Relaxed structures from a DFT study of a free-standing 1.71 nm diameter [100] nanowire of NbP (I41md); 48 atoms per repeat

They can include metastable forms, forms that only their symmetry keeps from distorting, and reference structures, such as a clean host or a free molecule. Many lattices were held, and may come from another functional.

A wire (24 Nb and 24 P atoms), relaxed in PBEsol:
48
Lattice="3.3501 0 0 0 27.9 0 0 -13.95 24.1621" pbc="T F F"
P 1.675 9.42 4.636
P 1.675 6.053 4.656
Nb 0 7.75 5.534
Nb 0 10.899 5.531
Nb 0 4.611 5.637
P 0 12.777 7.123
P 0 2.757 7.281
P 0 9.436 7.441
P 0 6.148 7.484
Nb 1.675 4.444 8.349
Nb 1.675 11.17 8.297
Nb 1.675 7.808 8.37
Nb 1.675 14.126 8.389
Nb 1.675 1.346 8.469
P 0 14.42 10.131
P 0 4.522 10.225
P 0 7.84 10.249
P 0 11.139 10.206
P 0 1.169 10.275
Nb 1.675 2.873 11.139
Nb 1.675 6.18 11.144
Nb 1.675 9.514 11.145
Nb 1.675 12.836 11.155
Nb 1.675 -0.358 11.265
P 1.675 1.235 13.037
P 1.675 4.526 13.038
P 1.675 7.832 13.041
P 1.675 14.439 12.983
P 1.675 11.172 13.06
Nb 0 -0.375 13.836
Nb 0 2.873 13.948
Nb 0 6.184 13.959
Nb 0 9.492 13.964
Nb 0 12.851 13.989
P 1.675 -0.395 15.711
P 1.675 2.858 15.809
P 1.675 6.142 15.846
P 1.675 9.413 15.824
P 1.675 12.622 15.922
Nb 0 1.211 16.616
Nb 0 11.03 16.724
Nb 0 4.477 16.779
Nb 0 7.79 16.803
P 0 2.75 18.634
P 0 6.116 18.699
P 0 9.464 18.696
Nb 1.675 4.418 19.402
Nb 1.675 7.795 19.442

A wire (24 Nb and 24 P atoms), relaxed in r2SCAN:
48
Lattice="3.3501 0 0 0 27.9 0 0 -13.95 24.1621" pbc="T F F"
P 1.675 6.033 4.531
P 1.675 9.438 4.506
Nb 0 10.902 5.445
Nb 0 7.752 5.454
Nb 0 4.616 5.572
P 0 12.819 7.01
P 0 2.726 7.2
P 0 6.15 7.426
P 0 9.46 7.379
Nb 1.675 11.22 8.248
Nb 1.675 4.426 8.303
Nb 1.675 7.821 8.332
Nb 1.675 14.157 8.327
Nb 1.675 1.305 8.408
P 0 14.508 10.067
P 0 1.092 10.229
P 0 4.497 10.204
P 0 7.854 10.234
P 0 11.192 10.19
Nb 1.675 2.831 11.126
Nb 1.675 6.178 11.146
Nb 1.675 9.547 11.147
Nb 1.675 12.923 11.157
Nb 1.675 -0.427 11.261
P 1.675 1.176 13.034
P 1.675 14.505 13.01
P 1.675 4.504 13.051
P 1.675 7.836 13.064
P 1.675 11.228 13.072
Nb 0 -0.444 13.851
Nb 0 2.83 13.968
Nb 0 6.174 14.016
Nb 0 9.525 13.998
Nb 0 12.933 14.023
P 1.675 -0.514 15.758
P 1.675 2.815 15.846
P 1.675 6.128 15.936
P 1.675 9.43 15.872
P 1.675 12.728 16.01
Nb 0 1.134 16.631
Nb 0 11.087 16.755
Nb 0 4.42 16.885
Nb 0 7.818 16.915
P 0 2.623 18.701
P 0 9.566 18.772
P 0 6.095 18.914
Nb 1.675 4.309 19.437
Nb 1.675 7.874 19.471

A wire (24 Nb and 24 P atoms, net moment 1.4 μB), relaxed in r2SCAN:
48
Lattice="3.3501 0 0 0 27.9 0 0 -13.95 24.1621" pbc="T F F"
P 1.675 6.058 4.518
P 1.675 9.449 4.471
Nb 0 7.773 5.43
Nb 0 4.612 5.542
Nb 0 10.925 5.461
P 0 12.831 7.054
P 0 2.743 7.2
P 0 6.15 7.402
P 0 9.452 7.371
Nb 1.675 11.204 8.241
Nb 1.675 4.439 8.298
Nb 1.675 7.818 8.321
Nb 1.675 14.21 8.339
Nb 1.675 1.306 8.404
P 0 14.519 10.088
P 0 1.058 10.242
P 0 4.488 10.197
P 0 7.851 10.224
P 0 11.187 10.18
Nb 1.675 2.813 11.124
Nb 1.675 6.173 11.139
Nb 1.675 9.544 11.139
Nb 1.675 12.913 11.156
Nb 1.675 -0.453 11.303
P 1.675 4.498 13.039
P 1.675 14.497 13.009
P 1.675 1.175 13.054
P 1.675 7.833 13.051
P 1.675 11.218 13.068
Nb 0 -0.443 13.877
Nb 0 2.832 13.97
Nb 0 6.172 13.999
Nb 0 9.515 13.993
Nb 0 12.919 14.021
P 1.675 -0.498 15.788
P 1.675 2.822 15.852
P 1.675 6.129 15.92
P 1.675 9.424 15.871
P 1.675 12.705 16.008
Nb 0 1.154 16.654
Nb 0 11.072 16.764
Nb 0 4.435 16.88
Nb 0 7.804 16.905
P 0 2.65 18.721
P 0 9.539 18.783
P 0 6.1 18.854
Nb 1.675 4.334 19.466
Nb 1.675 7.853 19.498
